CsLi$_{2}$Cl$_{3}$ [P$\bar{4}$m2, no. 115], on the lattice of CsLi2Br3 by r²SCAN → shear modulus (Hill average) 7.12 GPa, Young's modulus (Hill average) 17.05 GPa, elastic constant C11 23.01 GPa, elastic constant C12 0.18 GPa, elastic constant C13 5.27 GPa
AgCrTe$_{2}$ [R$\bar{3}$m, no. 166] by PET-OMat-S (machine-learned potential) → shear modulus (Hill average) 12.10 GPa, Young's modulus (Hill average) 33.28 GPa, elastic constant C11 56.74 GPa, elastic constant C12 22.80 GPa, elastic constant C13 33.10 GPa, elastic constant C33 151.1 GPa
Ti$_{4}$CuAl$_{5}$ [P4/mmm, no. 123] by EAM (force field) → shear modulus (Hill average) 25.76 GPa, Young's modulus (Hill average) 69.28 GPa, elastic constant C11 145.8 GPa, elastic constant C12 45.64 GPa, elastic constant C13 60.32 GPa, elastic constant C33 75.49 GPa
TaVB$_{4}$ [Pmma, no. 51] by MACE-MPA-0 (machine-learned potential) → shear modulus (Hill average) 242.3 GPa, Young's modulus (Hill average) 571.8 GPa, Poisson's ratio (Hill average) 0.180, longitudinal speed of sound in a polycrystal 8.321 km/s, transverse speed of sound in a polycrystal 5.199 km/s, elastic Debye temperature 835.7 K